Computed values

tetragonal Ca₂RbKAs₂ (space group P4mm, tetragonal) by HSE06 → volume 34.5 Å³ per atom
tetragonal AgLiF₂ (space group P4/mmm, tetragonal) by WC (remark: doubtful: it includes the strain energy of another functional's geometry) → energy of mixing from LiF and AgF in the Fm-3m structure 179.5 meV/atom